First-principles data

Q: What does r2SCAN+rVV10//rev-vdW-DF2 give for SiH4* dissociation to SiH3* + H* on Cl/Mo(321) with 7.2 Cl atoms/nm² (in-plane cell area 1.11 nm²) (remark: the same calculation in rev-vdW-DF2 missed its lab check on clean surfaces' barriers; an adsorbed state may be short-lived; it may split as it lands)?
A: The transition-state energy relative to the adsorbed reactant is 0.01 eV.

Q: What does rev-vdW-DF2 give for cyclo[CCCHCHCHCH]* → cyclo[CCCCHCHCH]* + H* on Rh(100) (remark: this method missed its lab check)?
A: The transition-state energy relative to the adsorbed reactant is 1.61 eV.

Task: estimate the rev-vdW-DF2 result for CH3CH2I* dissociation to C2H5* + I* on Cl/Ir(111) with 7.8 Cl atoms/nm² (in-plane cell area 1.03 nm²) (remark: this method missed its lab check on clean surfaces' barriers; the barrier may be too high, as the path starts above the reactants' lowest state; the layer rearranges into a higher form than its reference, and a lower one may exist; the search may have missed a lower arrangement of the layer; a lower path, on which other bonds change too, may exist).
Answer: transition-state energy relative to the adsorbed reactant 1.65 eV, apparent activation barrier, referenced to the gas-phase reactant 1.19 eV and difference in gas-referenced transition-state energy between the covered and clean surfaces (covered − clean) 2.15 eV